Calculated properties

According to r2SCAN, a complex of a Zn-on-Ga antisite defect and a N dopant on an O site in IGZO (InGaZnO$_{4}$) [#10] (with an ordered cation distribution, O site with local environment 1 Ga + 3 In, mean neighbour distance 2.15 Å, net spin moment 1 μB when the charge is +3 and 2 μB when it is +2, in a metastable geometry when it is +2) (remark: it has rearranged away from the named sites; an unsure charge correction; such barriers missed their lab check, and real ones can be far lower) has a hole capture barrier E$_{b}$ (classical, CCD, initial charge state q = +2) of 0.18 eV.
At the r2SCAN level, a Te dopant on an O site in wurtzite zinc(II) oxide (overall spin moment 0 μB when the defect charge is +4, 1 μB when it is +3, metastable arrangement when it is +3) (remark: the same atoms are lower as another defect; one charge is never the lowest (negative U); an unsure charge correction; one vibration describes it poorly; one charge would lose its carrier to a band; from an extrapolated curve; such barriers missed their lab check, and real ones can be far lower) shows a classical electron trapping barrier from configuration-coordinate potential energy curves, defect charge +4 before capture of 0.31 eV, a Marcus electron-capture barrier, q = +4 of 0.07 eV and a non-radiative hole-capture barrier by Marcus theory, starting from charge state +3 of 0.69 eV.
According to DD-r²SCAN, Ge on Al's site in zinc-blende AlAs [F-43m] (net spin 0 μB at charge +1 and 1 μB at charge 0) (remark: from an extrapolated curve; such barriers missed their lab check, and real ones can be far lower) has a classical electron trapping barrier from configuration-coordinate potential energy curves, defect charge +1 before capture of 0.05 eV.
At the DD-r²SCAN level, Sn on Si's site next to interstitial C in diamond cubic Si [Fd-3m] (net spin 0 μB at charge 0 and 1 μB at charge -1) (remark: from an extrapolated curve; such barriers missed their lab check, and real ones can be far lower) shows a hole capture barrier E$_{b}$ (classical, CCD, initial charge state q = -1) of 1.57 eV.
At the HSE06 level, a complex of a N vacancy and an Al dopant on a Si site in β-silicon nitride (3-fold Si-coordinated N site, mean distance 1.73 Å, total magnetic moment 1 μB for q = +1 and 0 μB for q = 0) (remark: one charge is never the lowest (negative U); such barriers missed their lab check, and real ones can be far lower) shows a hole capture barrier E$_{b}$ (classical, CCD, initial charge state q = 0) of 0.15 eV.
At the DD-r²SCAN level, Al on Ti's site in tetragonal SrTiO3 [I4/mcm] (net spin 1 μB at charge 0 and 0 μB at charge -1) (remark: one charge is never the lowest (negative U); depends on the cell's size; may include a distortion of the host itself; such barriers missed their lab check, and real ones can be far lower) shows a classical electron trapping barrier from configuration-coordinate potential energy curves, defect charge 0 before capture of 0.95 eV.
At the r2SCAN level, a Bi dopant on an Y site in cubic yttria (Y sublattice position coordinated by 6 O atoms, mean separation 2.28 Å, total spin magnetization 0 μB (charge state -2), 1 μB (charge state -3), metastable state of the -3 defect) (remark: one charge is never the lowest (negative U); one charge would lose its carrier to a band; such barriers missed their lab check, and real ones can be far lower) shows a classical electron trapping barrier from configuration-coordinate potential energy curves, defect charge -2 before capture of 0.47 eV.
According to HSE06, a vanadium dopant on a Ge site in rutile germania [#136] (total magnetic moment 1 μB for q = 0 and 2 μB for q = -1) (remark: such barriers missed their lab check, and real ones can be far lower) has a classical electron trapping barrier from configuration-coordinate potential energy curves, defect charge 0 before capture of 0.01 eV, a Marcus electron-capture barrier, q = 0 of 0.01 eV, a hole capture barrier E$_{b}$ (classical, CCD, initial charge state q = -1) of 0.93 eV and a non-radiative hole-capture barrier by Marcus theory, starting from charge state -1 of 0.90 eV.
At the HISS level, Si on Ga's site next to interstitial H in wurtzite GaN [P63mc] (net spin 1 μB at charge +1 and 0 μB at charge 0) (remark: one charge is never the lowest (negative U); the pair isn't bound at some charges; such barriers missed their lab check, and real ones can be far lower) shows a classical electron trapping barrier from configuration-coordinate potential energy curves, defect charge +1 before capture of 0.21 eV, a Marcus electron-capture barrier, q = +1 of 0.19 eV, a hole capture barrier E$_{b}$ (classical, CCD, initial charge state q = 0) of 0.05 eV and a non-radiative hole-capture barrier by Marcus theory, starting from charge state 0 of 0.02 eV.
At the HSE06 level, a complex of a W dopant on a Hf site and a Si dopant on a Hf site in m-hafnia (overall spin moment 1 μB when the defect charge is -1, 2 μB when it is -2, metastable arrangement when it is -1) (remark: may be a broken-symmetry spin state; the carrier changes its orbital on the way; from an extrapolated curve; such barriers missed their lab check, and real ones can be far lower) shows a classical electron trapping barrier from configuration-coordinate potential energy curves, defect charge -1 before capture of 0.05 eV.
According to DD-r²SCAN, a Sc dopant on a Si site in disilicon dinitride oxide (Si$_{2}$N$_{2}$O) [#36] (total magnetic moment 2 μB for q = +1 and 1 μB for q = 0) (remark: such barriers missed their lab check, and real ones can be far lower) has a hole capture barrier E$_{b}$ (classical, CCD, initial charge state q = 0) of 0.00 eV and a non-radiative hole-capture barrier by Marcus theory, starting from charge state 0 of 0.00 eV.
At the r2SCAN level, N on O's site in anatase TiO2 [I41/amd] (net spin 1 μB at charge +4 and 2 μB at charge +3, in a metastable form at charge +4) (remark: it has rearranged away from the named sites; one charge is never the lowest (negative U); one vibration describes it poorly; the host also self-traps holes; from an extrapolated curve; such barriers missed their lab check, and real ones can be far lower) shows a hole capture barrier E$_{b}$ (classical, CCD, initial charge state q = +3) of 0.07 eV and a non-radiative hole-capture barrier by Marcus theory, starting from charge state +3 of 0.09 eV.
At the HSE06 level, a complex of an O vacancy and a Mg dopant on a Si site in alpha-quartz silicon dioxide [#154] (overall spin moment 0 μB when the defect charge is 0, 1 μB when it is -1, metastable arrangement when it is 0) (remark: it has rearranged away from the named sites; the carrier changes its orbital on the way; one vibration describes it poorly; from an extrapolated curve; such barriers missed their lab check, and real ones can be far lower) shows a classical electron trapping barrier from configuration-coordinate potential energy curves, defect charge 0 before capture of 0.04 eV.
According to HISS, Os on Ga's site in zinc-blende GaP [F-43m] (net spin 1 μB at charge 0 and 2 μB at charge -1) (remark: the spin is unsure; from an extrapolated curve; such barriers missed their lab check, and real ones can be far lower) has a classical electron trapping barrier from configuration-coordinate potential energy curves, defect charge 0 before capture of 0.62 eV.
According to r2SCAN, a complex of a Si vacancy and a Sc dopant on a Si site in 4H-silicon carbide [#186] (h and k Si sites, moment 2 μB for q = -1 and 3 μB for q = -2, metastable structure for q = -1) (remark: the same atoms are lower as another defect; may be a broken-symmetry spin state; the spin is unsure; the pair isn't bound at some charges; such barriers missed their lab check, and real ones can be far lower) has a classical electron trapping barrier from configuration-coordinate potential energy curves, defect charge -1 before capture of 1.26 eV, a Marcus electron-capture barrier, q = -1 of 1.34 eV, a hole capture barrier E$_{b}$ (classical, CCD, initial charge state q = -2) of 1.53 eV and a non-radiative hole-capture barrier by Marcus theory, starting from charge state -2 of 1.24 eV.
At the r2SCAN level, a Ta interstitial defect in corundum (aluminum oxide) (total magnetic moment 2 μB for q = +1 and 1 μB for q = 0) (remark: such barriers missed their lab check, and real ones can be far lower) shows a classical electron trapping barrier from configuration-coordinate potential energy curves, defect charge +1 before capture of 0.06 eV and a Marcus electron-capture barrier, q = +1 of 0.04 eV.
At the r2SCAN level, a complex of a H interstitial defect and substitutional N in diamond (carbon) (total magnetic moment 1 μB for q = +1 and 0 μB for q = 0) (remark: such barriers missed their lab check, and real ones can be far lower) shows a hole capture barrier E$_{b}$ (classical, CCD, initial charge state q = 0) of 0.00 eV and a non-radiative hole-capture barrier by Marcus theory, starting from charge state 0 of 0.00 eV.
At the r2SCAN level, a Sr dopant on an Al site in 2H-aluminum nitride (total magnetic moment 1 μB for q = 0 and 0 μB for q = -1) (remark: from an extrapolated curve; such barriers missed their lab check, and real ones can be far lower) shows a hole capture barrier E$_{b}$ (classical, CCD, initial charge state q = -1) of 0.14 eV.
According to HSE06, Bi on Ge's site next to C on Ge's site in diamond-cubic Ge [Fd-3m] (net spin 0 μB at charge +1 and 1 μB at charge 0) (remark: from an extrapolated curve; such barriers missed their lab check, and real ones can be far lower) has a classical electron trapping barrier from configuration-coordinate potential energy curves, defect charge +1 before capture of 0.06 eV, a Marcus electron-capture barrier, q = +1 of 0.01 eV, a hole capture barrier E$_{b}$ (classical, CCD, initial charge state q = 0) of 0.01 eV and a non-radiative hole-capture barrier by Marcus theory, starting from charge state 0 of 0.04 eV.
At the DD-r²SCAN level, a Ni dopant on a B site in zinc-blende boron nitride (total magnetic moment 2 μB for q = +1 and 3 μB for q = 0) (remark: from an extrapolated curve; such barriers missed their lab check, and real ones can be far lower) shows a hole capture barrier E$_{b}$ (classical, CCD, initial charge state q = 0) of 0.00 eV.
At the r2SCAN level, a complex of a H interstitial defect and a Mg dopant on a Hf site in HZO (HfZrO$_{4}$) [#7] (total magnetic moment 1 μB for q = -2 and 0 μB for q = -3) (remark: one charge is never the lowest (negative U); the pair isn't bound at some charges; one vibration describes it poorly; such barriers missed their lab check, and real ones can be far lower) shows a classical electron trapping barrier from configuration-coordinate potential energy curves, defect charge -2 before capture of 0.39 eV.
At the r2SCAN level, a complex of an In vacancy and a F dopant on an O site in bixbyite indium(III) oxide (6-fold O-coordinated In site, mean distance 2.19 Å, total magnetic moment 1 μB for q = -1 and 0 μB for q = -2) (remark: one charge is never the lowest (negative U); the host also self-traps holes; from an extrapolated curve; such barriers missed their lab check, and real ones can be far lower) shows a hole capture barrier E$_{b}$ (classical, CCD, initial charge state q = -2) of 0.21 eV.
At the HISS level, a complex of a Ga vacancy and a N dopant on an O site in beta-gallium(III) oxide [#12] (mean bond lengths 1.84 Å to the 4 O neighbours of the Ga site and 1.91 Å to the 3 Ga neighbours of the O site, net magnetization 1 μB at charge +3 and 0 μB at charge +2, metastable configuration of charge +2) (remark: one charge is never the lowest (negative U); the same atoms are lower as another defect; it has rearranged away from the named sites; such barriers missed their lab check, and real ones can be far lower) shows a classical electron trapping barrier from configuration-coordinate potential energy curves, defect charge +3 before capture of 0.06 eV and a Marcus electron-capture barrier, q = +3 of 0.06 eV.
According to DD-r²SCAN, a Mg dopant on a Zr site in monoclinic zirconium dioxide [#14] (total magnetic moment 1 μB for q = +1 and 0 μB for q = 0) (remark: the same atoms are lower as another defect; the host also self-traps holes; from an extrapolated curve; such barriers missed their lab check, and real ones can be far lower) has a hole capture barrier E$_{b}$ (classical, CCD, initial charge state q = 0) of 0.00 eV and a non-radiative hole-capture barrier by Marcus theory, starting from charge state 0 of 0.01 eV.